First-principles data

When an ordered monolayer of the thiol C6HF5S (R-SH → RS* + ½ H2, R = pentafluorophenyl) on clean ruthenium (0001) surface (Γ = 3.97 molecules nm⁻², 2/cell) is calculated with r2SCAN+rVV10 on rev-vdW-DF2 geometries (remark: not checked against measurements), the average reaction energy per adsorbate (uncoated surface and gas as reference, negative = favourable) is -2.66 eV and the WF of the uncoated surface is 5.17 eV.
When an N atom (in C12H29N3Ta; bonded to 2 C and Ta; one of 2 alike) of the adsorbed product of the step O-H* + Ta(NtBu)(NEt2)3 → O-Ta(NtBu)(NEt2)2* + HNEt2 on HfO2 (amorphous, 6.7 surface OH per nm²) (adsorbed at a surface density of 0.84 × 10¹⁴ per cm²) is calculated with r2SCAN on r2SCAN+rVV10 geometries (remark: one small patch, and a learned potential made the glass; the product may have lower forms), the initial-state Bader charge of N (no core hole) is -1.26 e, the N Bader charge (core-hole state, incl. hole charge) is -1.20 e, the ΔN_Bader of the adsorbate (core-hole state minus ground state, overestimates charge transfer) is 0.14 and the max–min spread in initial-state N 1s chemical shifts among like atoms is 0.34 eV.
We ran HSE06 on an O vacancy with added H and F near the interface of HfO2/SiO2 on Si(001) (0.1 Å into the amorphous SiO2 from interface 1, the upper (001) face of Si against SiO2) (remark: one site in one model; shallow levels aren't counted) and found that its stable charge q for E_V ≤ E_F ≤ E_C of Si is 0.00 e.
When the gas-phase proton-transfer reaction SiF(OCH3)3 + HF → SiF2(OCH3)2 + CH3OH is calculated with PW6B95-D3(BJ)//ωB97X-D3(BJ) (remark: the same calculation in ωB97M-V missed its lab check on activation energies), the enthalpy of activation at 298 K (singlet pathway, from separated reactants) is 44.7 kJ/mol.
We ran RPBE + defect scattering theory on one excess Pt atom in nickel disilicide (Fm-3m) (kick-out configuration on an Ni site) (remark: not checked against measurements; the real crystal may never be dilute in its defects; less reliable, as a host atom has left its site) and found that its dρ_0/dc (c → 0) is 14.0 μΩ cm per at.%.
When a cadmium–sulfur defect pair (Cd_Ga–S_N) in gallium(III) nitride (charge state 0) is calculated with r²SCAN (remark: such values missed their lab check), the N 1s initial-state CLS (binding-energy scale, perfect-crystal reference) of one atom at a distance of 2.6 Å from the defect centre is -0.58 eV, the initial-state chemical shift of the N 1s binding energy with respect to the defect-free host, averaged over 2 atoms located 2.7 Å from the center of the defect is -0.54 eV, the N 1s initial-state CLS (binding-energy scale, perfect-crystal reference) of one atom at a distance of 3.9 Å from the defect centre is 0.11 eV, the N 1s initial-state CLS (binding-energy scale, perfect-crystal reference) of one atom at a distance of 4.0 Å from the defect centre is 0.11 eV and the initial-state chemical shift of the N 1s binding energy with respect to the defect-free host, averaged over 2 atoms located 4.2 Å from the center of the defect is 0.11 eV.
We ran HISS on near-interfacial O_i defect in an a-HfO2/a-InGaZn4O7 stack (site in a-InGaZn4O7 at 1.0 Å from interface no. 2, bound to 2 O in the +2 state and to 2 Hf plus 1 Zn in the -2 state) (remark: one site in one model; the glass itself may hold the carrier; includes a wider rearrangement of the stack; the defect moves or rebonds away from this site; not converged with the cell's size; its depth differs with its charge; the same calculation in HSE06 missed its lab check) and found that its 0/-2 CTL referenced to the VBM of amorphous InGaZn4O7 is 2.52 eV.
When an In atom (with a share of the trapped electrons; neighbours O at 2.05, 2.16, 2.40 and 2.50 Å; nearest metal In at 2.78 Å; 4.28 Å from the defect) at interstitial H (charge -1; as a hydroxyl; nearest metals Ga at 2.4 Å, Ga at 2.6 Å, In at 2.6 Å, Ga at 2.7 Å and In at 3.0 Å) in amorphous In-Ga-O with In:Ga = 1:2 is calculated with r²SCAN (remark: such values missed their lab check, which had only other elements; a learned potential made the glass; metals trap two of the electrons, and in HSE06 such forms are almost never as stable as charge +1), the QCC C_Q for In-115 is -476 MHz and the EFG tensor asymmetry is 0.42.
We ran r2SCAN+rVV10 on the band of the Mo-O stretch of O bonded to two Al and Mo (mixed with the Al-O stretch of OH bonded to two Al; Al-O stretch of O bonded to two Al and Mo; one mode per cell) at the reacting site after the step O-H* + MoOCl4 → O-MoOCl3* + HCl on hydroxylated α-Al2O3(0001), with 15.3 bridging OH per nm² (1.4 nm² cell) (remark: the product may have lower forms; less sure, as it couples to atoms that were held) and found that its contribution of the assigned motion to the band is 46 %.
When a nitrogen–vacancy defect pair (N_Ge–V_Ge) in germanium (at the measured lattice, charge -2, spin 1/2, about Cs symmetry, nucleus: Ge with 4 Ge at 2.45 to 2.47 Å, 4.28 Å from the atom with the most spin, mean of 2 alike) is calculated with PBEsol on HSE06 geometries (remark: probably depends on the cell's size; sensitive to the k-mesh; the isotropic part lacks core polarization), the isotropic component of the germanium-73 hyperfine tensor is -4.74 MHz and the ⁷³Ge axial hyperfine parameter b (defined by A∥ = a + 2b) is -1.20 MHz.
We ran PBEsol ΔSCF on r2SCAN+rVV10 geometries on a Co atom (in C11H10Co2O5; bonded to 5 C and Co) of the adsorbed product of the step CCTBA → CO* + C11H10Co2O5* (CCTBA dissociates at its Co-C bond) on bare Ir(111) (coverage 0.98 per nm²) (remark: its lab check passed, but had no case like this; its calibration, in a metal, may not carry over; the product may have lower forms; a charge-transfer final state, so the main line may lie higher; less sure for a transition metal in a compound) and found that its Co 2p3/2 core-level binding energy (CLBE, Fermi-level reference, aligned to one measured peak) is 779.69 eV.
We ran r2SCAN+rVV10 on a slab model of the orthorhombic Pca21 ZrO2 (010) surface (free-standing, 6 cation layers) (polarization along c, 2×1 supercell of 54 Å², unpassivated, 2 Gd on Zr sites plus 1 V_O, dopants in the central layers) (remark: not checked against measurements; the doped film is only metastable) and found that its average effective coordination number (ECN) of gadolinium atoms is 7.15, its mean Gd bond distance is 2.326 angstrom, its mean Gd Bader charge is 2.12 e, its shortest Gd–Gd distance is 4.85 angstrom, its separation of the closest Gd–V_O pair is 1.78 angstrom and its average change in host bond vectors far from the dopant sites is 0.11 angstrom.
When iridium in an interstitial position (Ir_i) in alpha-quartz silicon dioxide (charge 0, spin 1/2, about C1 symmetry, nucleus: Si with 4 O at 1.64 to 2.03 Å and 1 Ir at 2.25 Å, 2.25 Å from the atom with the most spin) is calculated with PBEsol on HSE06 geometries, the ∫(ρ↑ − ρ↓) dV over the atom's Voronoi cell is -0.011 electrons.
We ran B3LYP-D4/C-PCM on the fifth transition state in the aqueous cleavage of the Si-N bond of Si(NH2)2(OH)-N(SiH3)2 (a cluster model of silicon nitride) by two HF (3 further explicit waters, etchant at 1 mol/L, its parts already together, associative path; at this point: H transfer) and found that its silicon–nitrogen separation along the bond to the leaving group is 2.033 angstrom and its modulus of the imaginary frequency ω_i is 957 cm-1.
We ran r²SCAN on a Ga atom (bonded to 4 O; 3.39 Å from the defect) at an O vacancy holding one H (charge -1; as H on metal; the missing O was bonded to 1 In and 2 Ga; nearest metals In at 1.8 Å, Ga at 2.0 Å, Ga at 2.2 Å, Ga at 3.3 Å and Ga at 3.5 Å) in amorphous In-Ga oxide (In:Ga = 1:5) (remark: not checked against measurements; a learned potential made the glass; metals trap two of the electrons, and in HSE06 such forms are almost never as stable as charge +1; without the cell's charged background, about 0.2 eV higher per unit of positive charge; with the core hole its sign may differ) and found that its initial-state chemical shift of the Ga 1s binding energy from its mean in the defect-free film is 0.06 eV and its initial-state contribution to the Ga 1s binding energy shift, referenced to the same atom with no defect present is -0.11 eV.
When a freestanding (100) thin film (t = 1.83 nm) of tantalum phosphide (I41md) (11-monolayer film, J ∥ [010], 300 K) is calculated with PBEsol on rescaled r2SCAN geometries (remark: not checked against measurements; functionals differ widely on its moments), the ballistic conductance per unit width at E − E_F = -0.2 eV is 7.14 G₀/nm, the ballistic conductance per unit width at E − E_F = -0.1 eV is 5.18 G₀/nm, the ballistic conductance per unit width at E − E_F = +0.1 eV is 3.47 G₀/nm and the ballistic conductance per unit width at E − E_F = +0.2 eV is 3.60 G₀/nm.
When Ba,W-codoped polar orthorhombic HfO2 (Pca2₁) with 3.12% Ba and 3.12% W on the cation sites (fully relaxed, single Hf30BaWO64 SQS) is calculated with LDA (remark: not checked against measurements), the Hill bulk modulus, B_H is 218 GPa and the G_H is 109 GPa.
We ran RPBE+D4 on Cu at the coincidence interface of Mo(110) with two sheets of graphene (one solute atom per 1.12 nm², matched at 16:22 surface cells, rotated by 6.2°, graphene strained by -0.1% and -2.6%) (remark: not checked against measurements; an idealized interface, with no sites tried inside the graphene; its dispersion energy is unsure; its electronic state is unsure) and found that its minimum segregation energy over all sites, relative to a substitutional site in bulk Mo (negative if bound) is -0.78 eV.
We ran transition-state theory with Eckart tunneling on ωB97M-V//ωB97X-D3(BJ) on the gas-phase protolysis MoH2Cp2 + CH3CH(CH3)OH → MoH(CH3CH(CH3)O)Cp2 + H2 (remark: this method missed its lab check on rates) and found that its high-pressure-limit log₁₀(reaction efficiency per collision) at 100 °C is -37.5, its high-pressure-limit log₁₀(reaction efficiency per collision) at 200 °C is -30.9, its high-pressure-limit log₁₀(reaction efficiency per collision) at 300 °C is -26.5 and its high-pressure-limit log₁₀(reaction efficiency per collision) at 400 °C is -23.4.
We ran harmonic transition-state theory on RPBE//rev-vdW-DF2 on the reaction Al(N(CH3)2)* → Al* + N(CH3)2* on Al/Rh-terminated RhAl(110) precovered with 4.0 Cl per nm² (1.01 nm² surface supercell) (remark: the layer rearranges into a higher form than its reference, and a lower one may exist; an adsorbed state may be short-lived; the barrier may be too high, as the path starts above the reactants' lowest state) and found that its log10 k_b (s⁻¹ per site, unit coverages) at 300 °C is 9.6.
When a C adatom on Rh(111) is calculated with RPBE (remark: the same calculation in r2SCAN+rVV10 missed its lab check on barriers), the hopping barrier along the easiest diffusion direction is 0.671 eV.
When an O atom (neighbours In at 2.01 Å (which has 4 O), In at 2.14 Å (5 O), In at 2.24 Å (6 O); 2.52 Å from the defect) at an O vacancy (charge 0; the missing O was bonded to 2 In and 1 Ga; nearest metals In at 1.6 Å, Ga at 1.7 Å, In at 2.2 Å, In at 3.1 Å and Zn at 3.5 Å) in amorphous InGaZnO_x (In/Ga/Zn molar ratio 3/1/1) (spectrum broadened by 1 eV, photon energies calibrated using the experimental ZnO peak) is calculated with r2SCAN with a full core hole (remark: not checked against measurements; a learned potential made the glass), the maximum cross-section σ_max of the 1st of 4 O K-edge absorption peaks is 1.08 Mb, the O K-edge XANES peak height (absolute cross section, 2nd of 4 peaks) is 0.56 Mb, the absolute height of the 3rd of 4 oxygen K-edge absorption peaks is 0.47 Mb and the O K-edge XAS intensity at the top of peak 4 of 4 (as a cross section) is 0.52 Mb.
We ran PBEsol ΔSCF on r2SCAN+rVV10 geometries on an F atom (bonded to C; one of 6 alike) of intact adsorbed hexafluoroacetylacetone (enol) on O-covered Mo(110) (0.50 ML, threefold sites, 2×1) (adsorbed at a surface density of 0.89 × 10¹⁴ per cm²) (remark: not checked against measurements; at best metastable, as a reacted form is lower) and found that its core-level F 1s binding-energy shift (relative to F bonded to C in gaseous Hhfac, a mean over 6 such atoms, after adding the adsorbate-free surface's work function) is -1.89 eV.
We ran G0W0@ωB97X-D3(BJ)//ωB97X-D3(BJ) on gaseous SiMe(OEt)2 (name: diethoxo(methyl)silicon) (remark: not checked against measurements) and found that its ionization energy of occupied level 1, counted from the highest, degenerate levels grouped is 7.6 eV, its ionization energy of occupied level 2, counted from the highest, degenerate levels grouped is 10.5 eV, its ionization energy of occupied level 3, counted from the highest, degenerate levels grouped is 11.1 eV, its ionization energy of occupied level 4, counted from the highest, degenerate levels grouped is 11.2 eV, its ionization energy of occupied level 5, counted from the highest, degenerate levels grouped is 11.4 eV and its ionization energy of occupied level 6, counted from the highest, degenerate levels grouped is 11.5 eV.
When SiH3SiH2 at Ni-terminated Ni2Si(100) (δ phase, b < a < c axis convention) precovered by 2.9 CH2CHCH2 per nm² (1.05 nm² surface supercell) is calculated with rev-vdW-DF2 (remark: the layer rearranges into a higher form than its reference, and a lower one may exist; an adsorbate has partly split), the minimum bond length from adsorbed-species silicon to surface nickel is 2.21 angstrom, the shortest adsorbate-surface Si-Si bond length is 2.90 angstrom, the minimum bond length from adsorbed-species hydrogen to surface nickel is 1.59 angstrom, the length of the longest Si-H bond within the adsorbed species is 1.72 angstrom and the silicon–silicon bond length in the adsorbate is 2.83 angstrom.
When the aqueous cleavage of the Ge-Ge bond of GeH2(GeH3)-GeH3 (a cluster model of germanium) by F⁻ (no further explicit waters, etchant at 1 mol/L, direct path with no adduct) is calculated with DLPNO-CCSD(T)/CBS//B3LYP-D4 plus ωB97M-V/SMD solvation (remark: this method missed its lab check; rough, as its top isn't a saddle; with so few waters the barrier may be far off; ωB97M-V's barriers for Ge and SiGe are far above those from measured etch rates), the ΔG‡ at 25 °C (maximum rise in G from the reactants or any prior minimum) is 63.7 kJ/mol and the log10(k_Eyring/s⁻¹) per bond at 25 °C with 1 mol/L etchant is 1.6.
We ran PBEsol on amorphous solid Ru48W12N40 (amorphized by a melt-quench cycle) (remark: a learned potential made the glass) and found that its g(E_F) is 0.61 states/(eV atom).
We ran PBEsol on HSE06 geometries on a zinc–cobalt defect pair (Zn_Si–Co_i) in silicon (q = 0, S = 1/2, approximate Cs symmetry) (remark: the ground state is unsure; may be spin-contaminated) and found that its total spin-up minus spin-down population of the Co atoms is 0.93 electrons, its total spin-up minus spin-down population of the Si atoms is 0.02 electrons and its total spin-up minus spin-down population of the Zn atoms is 0.05 electrons.
When a vacancy on the oxygen sublattice (V_O) in C-type scandia (total magnetic moment 0 μB for q = 0 and 1 μB for q = -1) is calculated with r²SCAN (remark: one charge would lose its carrier to a band; from an extrapolated curve; such barriers missed their lab check, and real ones can be far lower), the Marcus barrier for electron capture in charge state 0 is 0.21 eV.
When a free-standing (101) film of 6 cation layers cut from tetragonal (P42/nmc) ZrO2 (indexed on a 3.6 × 3.6 × 5.2 Å cell, with 2 H2O taken up on each face, doped with 2 Al for Zr and 1 O vacancy per 45 Å² cell, dopants in the outermost cation layer) is calculated with PBEsol on r2SCAN+rVV10 geometries (remark: not checked against measurements; includes a lasting rearrangement of the host), the solution energy relative to corundum and monoclinic ZrO2 is 0.158 eV per Al.
When a substitutional beryllium impurity at the molybdenum site (Be_Mo) in 2H-molybdenum diselenide (dopant-favourable growth limit, (Δμ_Be, Δμ_Mo) = (-1.88, -2.27) eV with respect to the elements) is calculated with r2SCAN+rVV10 with HSE06 band edges (remark: not checked against measurements), the E_form at the VBM (q = 0) is 3.92 eV, the E_form at the VBM (q = -1) is 4.20 eV, the E_form at the VBM (q = -2) is 5.22 eV and the defect formation energy at mid-gap is 3.51 eV.
We ran LC-ωPBE-D3(BJ)/SMD//B3LYP-D4 on the cleavage of the In–O bond by aqueous OH⁻ in the In(OH)2(H2O)-OIn(OH)2(H2O) cluster model of In2O3 (1 M etchant, +3 explicit H2O, hydrolytic cleavage) (remark: this method missed its lab check; the change with temperature is unreliable; the metal has fewer neighbors than in many solids, so may react far more easily than its film; the metal may hold too few waters; ωB97M-V's barriers on metals are below measured ones; forms with a further bridge, which can be much lower, were left out) and found that its log10(k_Eyring/s⁻¹) per bond at 80 °C with 1 mol/L etchant is 8.9.